First-principles data

single adatom of Mo on Cu(111) with one quarter of its top-layer sites taken by Ti by PBEsol (remark: not checked against measurements; the added element's arrangement is assumed) => hopping diffusion barrier in the easiest direction 0.342 eV, barrier for exchange with a surface atom 0.695 eV
individual Ru adatom on Ru(0001) with a 25% monolayer coverage of S by RPBE (remark: not checked against measurements; functionals disagree on its spin; the added element's arrangement is assumed) => hopping diffusion barrier in the easiest direction 0.599 eV
a single Mo adatom on Mo(110) under 3% of biaxial tension by r²SCAN+rVV10 (remark: not checked against measurements) => hopping diffusion barrier in the easiest direction 0.604 eV
a single Mo adatom on two layers of pseudomorphic Ta on W(110) by r²SCAN+rVV10 (remark: not checked against measurements; the added element's arrangement is assumed) => hopping diffusion barrier in the easiest direction 0.462 eV